Simulation summary

Ga2Al2P3As (P3m1), (11-20) surface, 7.8 Å film
functional: GGA-PBEsol
E_vac − E_CBM: 3.90 eV

Ga2SeS (R3m), sheet, 1 layer
functional: r²SCAN+D3(BJ)
remark: doubtful
E_vac − E_CBM: 3.48 eV

monoclinic AgBS2 (C2/c), (001)-oriented surface, 11.6-Å-thick slab
functional: PBEsol+D3(BJ)
E_vac − E_CBM: 4.08 eV

trigonal CdBeSSe (P3m1), (11-20)-oriented surface, 9.5-Å-thick slab
functional: r2SCAN meta-GGA
E_vac − E_CBM: 3.46 eV